At the PBE level, Ti2TaNbRu4 in P4/mmm shows a lattice parameter a of 4.422 Å and a unit-cell parameter c of 6.266 Å. At the LDA level, the (001) surface of ScGe in Cmcm (9.3 Å film) (remark: doubtful: it includes the strain energy of another functional's geometry) shows a surface energy per unit area of 1.56 J m⁻². According to optB88-vdW, hafnium trialuminide (HfAl<sub>3</sub>) in C2/m has a near-Fermi-level density of states (DOS, window half-width ≈ 0.4 eV) of 0.270 states/eV per atom. According to HSE06@PBE, a neutral Zn interstitial (Zn<sub>i</sub>) in ordered Cd<sub>0.75</sub>Zn<sub>0.25</sub>S in P3m1 (biaxially strained by -2.4% in the (0001) plane (ordered-cell indices), supercell of 32 atoms) has a theoretical widest band gap in the vicinity of the Fermi level of 0.821 eV and a theoretical energy of the lowest unoccupied state relative to the highest occupied state of 0.821 eV. At the GFN1-xTB (tight binding) level, AsGa<sub>4</sub>P<sub>2</sub>Sb in I-4 shows a bulk elastic modulus of 63 GPa. According to PBE, the (100) face of CoNiRuSi<sub>6</sub> in Imm2 (5.7 Å thick layer) has a mean nearest-neighbour (NN) spacing of 2.332 Å, an extent of the slab's atomic coordinates along the surface normal of 3.992 Å and a minimum distance between any two atoms of 2.311 Å. At the PBEsol level, the (11-20) face of ordered CdSe<sub>0.5</sub>Te<sub>0.5</sub> in P3m1 (4.4 Å thick layer) shows a surface energy per unit area of 0.23 J m⁻². At the GW (G₀W₀@PBE) level, Al<sub>2</sub>LaO<sub>6</sub>Y in R32 shows a theoretical bandgap of 6.92 eV.